First-principles data

We ran r²SCAN on LaPd (space group Pnma) and found that its density is 7.98 g/cm³, its energy above competing phases is -55 meV/atom, its cohesive energy is 4.86 eV/atom and its states at Fermi level is 0.64 per eV per atom.
When monoclinic Pt7AuO16 (space group #12) is calculated with r²SCAN, the density is 11.59 g/cm³, the energy above competing phases is 46 meV/atom and the cohesive energy is 4.18 eV/atom.
We ran r²SCAN on trigonal Na2ZrAs2 (space group #164) and found that its density is 4.16 g/cm³, its energy above competing phases is 95 meV/atom and its cohesive energy is 3.50 eV/atom.
When monoclinic Tl2Re3Se6 (space group #15) is calculated with r²SCAN, the density is 8.83 g/cm³, the energy above competing phases is -70 meV/atom and the cohesive energy is 4.33 eV/atom.
When hexagonal Nb10Ni2Sn6O (space group #189) (spin-unpolarized) is calculated with r²SCAN, the density is 8.73 g/cm³, the cohesive energy is 5.37 eV/atom and the states at Fermi level is 0.502 per eV per atom.
When PaSbO4 (space group C2/c) is calculated with r²SCAN, the density is 7.02 g/cm³, the energy above competing phases is 33 meV/atom and the cohesive energy is 6.18 eV/atom.
When trigonal PbCdTeO6 (space group #163) is calculated with r2SCAN+rVV10, the density is 7.93 g/cm³, the energy above competing phases is 72 meV/atom and the cohesive energy is 3.79 eV/atom.
When Ba2IrGa (space group Pnma) is calculated with r²SCAN, the density is 7.01 g/cm³, the cohesive energy is 3.98 eV/atom and the states at Fermi level is 0.638 per eV per atom.
When rock-salt zirconium monophosphide is calculated with GGA-PBE, the density is 5.49 g/cm³, the cohesive energy is 6.22 eV/atom and the states at Fermi level is 0.47 per eV per atom. Experimentally, it has a density of 5.43 g/cm³ (α, X-ray).
We ran r²SCAN on monoclinic BaScPt2 (space group #11) and found that its density is 10.04 g/cm³, its energy above competing phases is 80 meV/atom, its cohesive energy is 5.38 eV/atom and its states at Fermi level is 0.51 per eV per atom.
When Ti2B2C (space group R-3m) is calculated with GGA-PBEsol, the density is 4.77 g/cm³ and the states at Fermi level is 0.10 per eV per atom.
When tetragonal Mo4As (space group #129) is calculated with r²SCAN, the density is 9.66 g/cm³, the energy above competing phases is 121 meV/atom, the cohesive energy is 5.10 eV/atom and the states at Fermi level is 0.65 per eV per atom.
When orthorhombic dimagnesium silicate (Mg2SiO4) (space group #70) is calculated with r²SCAN, the density is 3.21 g/cm³ and the cohesive energy is 5.76 eV/atom. Experiment gives Mg2SiO4 (forsterite, Pnma) a density of 3.21 g/cm³ (given as specific gravity).
We ran GGA-PBE on Lu2Ru (space group I4/mcm) (no spin) and found that its density is 10.96 g/cm³, its cohesive energy is 5.42 eV/atom and its states at Fermi level is 0.54 per eV per atom.
When cubic Rb2HfTeO6 (space group #225) is calculated with r²SCAN, the density is 7.15 g/cm³, the energy above competing phases is 14 meV/atom and the cohesive energy is 4.91 eV/atom.
When orthorhombic lanthanum tritelluride (LaTe3) (space group #63) is calculated with rev-vdW-DF2, the density is 6.75 g/cm³, the energy above competing phases is -7 meV/atom and the states at Fermi level is 0.25 per eV per atom. In experiments on it, the density is 6.88 g/cm³ (orthorhombic (pseudotetragonal)).
When orthorhombic Be4GaAsTe4 (space group #31) is calculated with r2SCAN+rVV10, the density is 5.12 g/cm³, the energy above competing phases is 5 meV/atom and the cohesive energy is 3.62 eV/atom.
We ran optB86b-vdW on MoSe2 (space group P-62c) and found that its density is 6.57 g/cm³ and its energy above competing phases is 13 meV/atom. As measured, MoSe2 (2H, P63/mmc) has a density of 6.9 g/cm³.
We ran r2SCAN+rVV10 on tetragonal CaPt2Ge2 (space group #139) (spin-unpolarized) and found that its density is 10.21 g/cm³, its cohesive energy is 5.28 eV/atom and its states at Fermi level is 0.47 per eV per atom.
When CsK2NaV2O6F2 (space group P-3m1) is calculated with r²SCAN, the density is 3.24 g/cm³, the energy above competing phases is 18 meV/atom and the cohesive energy is 4.89 eV/atom.
When tetragonal Nb5Ge2B (space group #140) is calculated with r²SCAN, the density is 8.29 g/cm³, the energy above competing phases is 71 meV/atom, the cohesive energy is 6.31 eV/atom and the states at Fermi level is 0.46 per eV per atom.
We ran r²SCAN on tetragonal YTiSi (space group #129) and found that its density is 4.41 g/cm³, its cohesive energy is 5.23 eV/atom and its states at Fermi level is 0.40 per eV per atom.
We ran r²SCAN on Be3HCO3(OH) (space group P1) and found that its density is 2.60 g/cm³, its energy above competing phases is 107 meV/atom and its cohesive energy is 5.50 eV/atom.
When tetragonal CsCeRh5As2 (space group #123) is calculated with GGA-PBE, the density is 8.12 g/cm³, the energy above competing phases is 36 meV/atom, the cohesive energy is 4.99 eV/atom and the states at Fermi level is 0.66 per eV per atom.
When hexagonal TbNiAl (space group #189) is calculated with r²SCAN, the density is 7.52 g/cm³, the energy above competing phases is 6 meV/atom and the states at Fermi level is 0.75 per eV per atom.
We ran r2SCAN+rVV10 on PbCu2GeS4 (space group P3121) and found that its density is 5.46 g/cm³, its energy above competing phases is 34 meV/atom and its cohesive energy is 3.91 eV/atom.
When monoclinic AgAlGe2O6 (space group #15) is calculated with r²SCAN, the density is 5.48 g/cm³, the energy above competing phases is 54 meV/atom and the cohesive energy is 5.04 eV/atom.
When trigonal Pt3Ga5Si (space group #156) is calculated with r²SCAN, the density is 10.37 g/cm³, the energy above competing phases is 7 meV/atom, the cohesive energy is 4.59 eV/atom and the states at Fermi level is 0.34 per eV per atom.
We ran r²SCAN on NaLaO2 (space group R-3m) and found that its density is 5.02 g/cm³ and its cohesive energy is 5.51 eV/atom.
When triclinic RuB4S4 (space group #1) is calculated with r²SCAN, the density is 4.18 g/cm³ and the cohesive energy is 4.95 eV/atom.
We ran r²SCAN on rhombohedral ZrNbN2 (space group #166) and found that its density is 7.76 g/cm³, its cohesive energy is 6.95 eV/atom and its states at Fermi level is 0.35 per eV per atom.
When tetragonal LaRuGe (space group #129) is calculated with r²SCAN, the density is 7.80 g/cm³, the energy above competing phases is -22 meV/atom, the cohesive energy is 5.44 eV/atom and the states at Fermi level is 0.82 per eV per atom.